Simulation summary

Pb3S2Se [C2/c], -1.6% biaxial strain in the (001) plane | HSE | volume: 27 Å³ per atom
ordered W0.5Mo0.5Al [Pmmm, No. 47] | r²SCAN | volume: 15 Å³ per atom
zinc-blende gallium antimonide [F-43m, No. 216] | HSE | volume: 29 Å³ per atom
AgAu3Pd6Sb2 [Cm, No. 8] | LDA | volume: 16 Å³ per atom